crystal  system  functional  remark  result
a free-standing (100) film of 8 cation layers cut from tetragonal (P42/nmc) Hf0.5Zr0.5O2  indexed on a 3.6 × 3.6 × 5.2 Å cell, Hf and Zr in alternate planes, with 2 H2O taken up on each face per 37 Å² cell  r2SCAN on r2SCAN+rVV10 geometries  the same calculation in r2SCAN+rVV10 missed its lab check; the bare film is only metastable  adsorption energy per H$_{2}$O relative to the bare film (negative if favorable) -1.753 eV
polar o-phase (Pca21) HfO$_{2}$ (011) film with 8 layers of metal ions and vacuum on both sides  c as the polar axis, biaxial strain of -1.5%, OH⁻/H⁺ adsorbed on the positive/negative polar surfaces, 1 each per 36 Å²  one-shot HSE06 on r2SCAN+rVV10 orbitals and geometries  not checked against measurements; the bare film is only metastable  reaction energy relative to the bare film per pair of charges added to the surfaces, with uptake of H$_{2}$O (negative if favorable) -3.525 eV
a free-standing (101) film of 8 cation layers cut from polar orthorhombic (Pca21) ZrO2  polar axis c, with 3 × (O replaced by 2 F) on each face per 37 Å² cell  r2SCAN+rVV10  not checked against measurements; includes the effect of the field from its faces' net charge; the bare film is only metastable; it may have no barrier to the lower form; only metastable  formation energy of the F-substituted slab from the clean slab and HF with loss of H$_{2}$O, per O replaced by 2 F (negative if favourable) -2.349 eV
unsupported w-AlN(0001) film (P6_3mc, 2 cation layers)  2×2 lateral cell of 33 Å², positive face decorated with OH⁻ and negative face with H⁺, 3 per face per cell  PBEsol on r2SCAN+rVV10 geometries  not checked against measurements; it may have no barrier to the lower form; rough, as the bare film leaves this phase; only metastable  reaction energy relative to the bare film per pair of charges added to the surfaces, with uptake of H$_{2}$O (negative if favorable) -1.871 eV